compound & space group & functional & result \\
\hline
Hg$_2$CuRb$_3$Cl$_8$ & No. 164 & r2SCAN+rVV10 & energy above the convex hull 72 meV atom⁻¹; atomisation energy per atom 2.74 eV/atom; volumetric mass density 4.10 g cm⁻³; formation enthalpy with spin-orbit coupling -1.406 eV/atom \\
IrK$_2$CsO$_4$ & No. 139 & r2SCAN meta-GGA & magnitude of the spin contribution to the iridium magnetic moment in the presence of SOC 0.62 Bohr magnetons; magnitude of the spin contribution to the oxygen magnetic moment in the presence of SOC 0.20 Bohr magnetons \\
RaPb3F8 & I4/mmm & r2SCAN meta-GGA & average Bader charge of Ra 1.75 e; average Bader charge of Pb 1.62 e; average Bader charge of F -0.83 e \\
Sn$_3$In$_2$Mg$_4$ & No. 2 & r2SCAN meta-GGA & 5s-projected electron count per In site in the occupied bands 1.5; indium 5s band centre (filled states only, Fermi level at zero) -5.16 eV; 5p-projected electron count per In site in the occupied bands 2.6; indium 5p band centre (filled states only, Fermi level at zero) -3.18 eV; 5s-projected electron count per Sn site in the occupied bands 1.7; tin 5s band centre (filled states only, Fermi level at zero) -6.96 eV \\
Ca4Ga2Si5 & P2/m & r2SCAN meta-GGA & (ρλ)_max (worst transport axis) 33.9 ×10⁻¹⁶ Ω m² \\
WMo2MnB4 & Amm2 & r2SCAN meta-GGA & average QTAIM atomic volume of W 12.9 Å^3; average QTAIM atomic volume of Mo 12.5 Å^3; average QTAIM atomic volume of Mn 9.4 Å^3; average QTAIM atomic volume of B 8.1 Å^3 \\
Ni$_2$YLa & No. 26 & r2SCAN meta-GGA & EFG V$_{zz}$ (La) 7.85 ×10²¹ V/m²; La-site field-gradient asymmetry parameter 0.04; modulus of the lanthanum nuclear quadrupole coupling e²Qq/h 39.1 MHz; La NQR frequency ν$_{NQR}$ (highest line) 8.38 MHz; EFG V$_{zz}$ (Y) -5.66 ×10²¹ V/m²; Y-site field-gradient asymmetry parameter 0.83 \\
Sn$_5$Pd$_2$Mg$_4$ & No. 10 & r2SCAN meta-GGA & palladium 4d density of states at the Fermi energy per eV per palladium atom 0.13; tin 5s density of states at the Fermi energy per eV per tin atom 0.093; tin 5p density of states at the Fermi energy per eV per tin atom 0.47 \\